Computed values

We ran rev-vdW-DF2//r2SCAN+rVV10 on the reaction O-H* + Hf(MeCp)2Me(OMe) → O-Hf(MeCp)2(OMe)* + CH4 (Hf(MeCp)2Me(OMe) = methoxo(methyl)bis(methylcyclopentadienyl)hafnium) at a full inhibitor layer of acetylacetone (enol) (bound by Hacac + OH* → C5H7O2* + H2O; 3.3 per nm²) on amorphous HfO₂ with 6.7 OH/nm² (1.19 nm² supercell) (remark: not checked against measurements; a surface atom is drawn up, over an unknown barrier; one patch of a glass that a learned potential made; the separated products may be too high) and found that its reaction energy (from the separated reactants to the separated products) is 0.17 eV.

When low-density a-InGaZnO₄ (4.75 g/cm³) with interstitial H (realization no. 3 of the 168-atom cell) is calculated with DD-PBE0 (remark: a learned potential made the glass; the activation energy is too high, to judge by measurements), the long-range migration barrier from the deepest site (charge +1) is 1.80 eV.

When monoclinic Rh₂Al₉ (space group P2₁/c) (r2SCAN-relaxed structure, a < b < c) is calculated with r2SCAN, the product ρλ of resistivity and mean free path (constant mean free path, from the conductivity's mean over directions) is 25.7 ×10⁻¹⁶ Ω m².

When an In atom (bonded to 5 O; 3.27 Å from the defect) at interstitial H (charge -1; as H on metal; nearest metals Zn at 1.5 Å, In at 2.0 Å, In at 3.3 Å, Zn at 3.6 Å and In at 3.7 Å) in In-Ga-Zn oxide (amorphous, 1:1:2 metal atomic ratio) is calculated with LAK on r2SCAN geometries (remark: such values missed their lab check, which had only other elements; a learned potential made the glass; usually not the lowest form at this charge; includes a lasting rearrangement of the glass; the sign means little, as η is near 1), the quadrupole coupling C_Q of ¹¹⁵In is 123 MHz.

We ran r2SCAN on an O atom (bonded to 4 Ga; 2.78 Å from the defect) at an O vacancy (charge 0; the missing O was bonded to 3 Ga; nearest metals Ga at 1.6 Å, Ga at 1.7 Å, Ga at 2.4 Å, Ga at 2.8 Å and Ga at 3.2 Å) in amorphous In-Ga-Zn oxide (In:Ga:Zn = 1:4:1) (remark: not checked against measurements; a learned potential made the glass; with the core hole its sign may differ) and found that its initial-state O 1s binding-energy shift (relative to its element's mean in the defect-free film) is 0.58 eV and its initial-state O 1s binding-energy shift (relative to the same atom without the defect) is 0.17 eV.

When SiCl₂F₂* dissociation to SiClF₂* and Cl* on C54-phase TiSi₂(131) with mixed Si/Ti termination (indexed with a < b < c) is calculated with rev-vdW-DF2 (remark: not checked against measurements), the reaction energy (each species adsorbed separately) is -2.28 eV.

We ran ωB97M-V//ωB97X-D3(BJ) on gaseous Ta(vinyl)Cl4 (name: tetrachloro(vinyl)tantalum) and found that its Ta 5d share of the extra electron's orbital in the relaxed anion is 70 %, its Cl 3p share of the extra electron's orbital in the relaxed anion is 17 %, its C 2p share of the extra electron's orbital in the relaxed anion is 6 %, its share of the extra electron's orbital in the relaxed anion that lies outside the free atoms' occupied shells is 6 % and its root-mean-square radius of the extra electron's orbital in the relaxed anion is 1.8 Å.

When gaseous MoOCl4 (name: tetrachlorooxomolybdenum) is calculated with ωB97M-V without VV10//ωB97X-D3(BJ), the dipole moment is 0.01 D.

When SiH₃ adsorbed on the clean Si-Co-Si-terminated CoSi₂(111) surface (associative (non-dissociative) adsorption at 0.91 nm⁻²) is calculated with r2SCAN+rVV10, the deformation energy of the surface is 0.13 eV, the deformation energy of the adsorbate is 0.67 eV, the interaction energy of the deformed adsorbate and surface is -3.60 eV, the nonlocal dispersion term of the adsorption energy is -0.22 eV, the zero-point energy change on adsorption is 0.08 eV and the highest harmonic wavenumber of the adsorbate is 2187 cm-1.

When one Mg atom on a perfect, vacancy-free 1H-TaS₂ ML sheet (freestanding) (landing site, 48 atoms in the sheet supercell) is calculated with rev-vdW-DF2, the work function (on the atom's side) is 5.07 eV.

We ran rev-vdW-DF2 on r2SCAN+rVV10 geometries on single Sr atom on free-standing monolayer 1H-MoS₂ with a V_MoS6 vacancy complex (one Mo and its six S neighbours missing) (remark: not checked against measurements; the empty opening is metastable; leaving the opening costs more) and found that its barrier to pass through the sheet from where it lands is 1.02 eV.

We ran LDA on r2SCAN geometries on [100](010) slip in tetragonal WSi₂ (space group I4/mmm) (interlayer distance across the slip plane: 1.61 Å) (remark: not checked against measurements) and found that its unstable stacking fault energy (relaxed only along the normal) is 2488 mJ/m².

We ran r2SCAN on an In atom (neighbours O at 2.07, 2.19, 2.25, 2.26 and 2.59 Å; H at 1.84 Å; nearest metal In at 3.23 Å; 1.84 Å from the defect) at an O vacancy holding two H (charge 0; as two H on metals; the missing O was bonded to 4 In; nearest metals In at 2.0 Å, In at 2.1 Å, In at 2.9 Å, In at 3.2 Å and In at 3.6 Å) in amorphous In2O3 (remark: such values missed their lab check, which had only other elements; a learned potential made the glass; the structure isn't a minimum in HSE06) and found that its quadrupole coupling C_Q of ¹¹⁵In is 333 MHz and its field-gradient asymmetry η is 0.35.

When an O atom (bonded to 2 In and 2 Zn; 3.74 Å from the defect) at an O vacancy holding one H (charge +1; as H on metal; the missing O was bonded to 3 In and 1 Zn; nearest metals Zn at 2.2 Å, In at 2.2 Å, In at 2.3 Å, In at 2.3 Å and Zn at 3.4 Å) in amorphous InZnO_x (In/Zn = 2/1) is calculated with HSE06 on r2SCAN geometries (remark: such values missed their lab check; a learned potential made the glass), the quadrupole coupling C_Q of ¹⁷O is 2.41 MHz.

When Ni(iPr-dad) adsorbed on Al/Ni-terminated NiAl(110) (iPr-dad: 1,4-diisopropyl-1,4-diazabutadiene) is calculated with rev-vdW-DF2, the net Bader charge on the adsorbate is -0.19 e, the work function change on adsorption (one adsorbate per 1.64 nm²) is -0.91 eV and the highest harmonic wavenumber of the adsorbate is 3056 cm-1.

When the reaction Ta(NtBu)(NMe2)3 → Ta(NtBu)(NMe2)2* + NMe2* (Ta(NtBu)(NMe2)3 = (tert-butylimido)tris(dimethylamido)tantalum) at a full inhibitor layer of aniline (bound by aniline → C6H6N* + ½ H2; 1.9 per nm²), less one molecule per cell, on bare Ru(0001) (1.57 nm² cell, gas at 10 Pa) is calculated with transition-state theory on rev-vdW-DF2//r2SCAN+rVV10 (remark: not checked against measurements; the product can fall back, so it assumes a further step that takes 1 s; with estimated vibrations), the log10 of the net rate per site in s⁻¹, ignoring competing reactions (150 °C) is -8.0, the log10 of the net rate per site in s⁻¹, ignoring competing reactions (250 °C) is -6.3 and the log10 of the net rate per site in s⁻¹, ignoring competing reactions (350 °C) is -5.9.